DD-RSH-CAM gives the Li_Si defect in β-N₄Si₃ (P6₃/m) a dNN(Li–N) at q = -2 of 1.87 Å, an off-center distance of the Li dopant, charge state -2 of 0.09 Å, a dNN(Li–N) at q = -3 of 1.90 Å and an off-center distance of the Li dopant, charge state -3 of 0.05 Å.

DFT (r2SCAN) predicts that the Liᵢ defect in orthorhombic CN₄Si₂ (Aea2) has a dNN(Li–N) at q = +1 of 2.18 Å.